formula & symmetry & case & method & remark & result \\
\hline
Si$_{2}$Ta & - & (001) surface slab, ~8 Å thick, outermost Si replaced by Al & PBE+SOC & - & density of states within about 0.2 eV of the Fermi energy 0.279 states/eV per atom \\
HfS$_{4}$Sn & Pc, monoclinic & - & LDA & doubtful: it includes the strain energy of another functional's geometry & enthalpy of formation -1.02 eV/atom \\